Formula & Space group & Theory & Theoretical band gap [eV] \\
\hline
CeGaI & P-3m1 & r²SCAN+rVV10 & 0.11 \\
Bi$_2$Fr$_3$Cl$_9$ & R3m & DD-RSH-CAM with spin-orbit coupling & 4.74 \\
tetragonal perovskite VPbO$_3$ & - & HSE06 & 3.14 \\
AuNaCO$_3$ & Pnma & DD-r²SCANH with spin-orbit coupling & 2.94 \\
CaPbF6 & Cmcm & HSE06 & 5.92 \\
TiLiF$_4$ & I4$_1$/a & r²SCAN+U & 2.30 \\
Mg(OH)2 & Pmn21 & r2SCAN & 5.20 \\
Y$_4$Ge$_2$BrCl$_3$ & P3m1 & HSEsol & 0.39 \\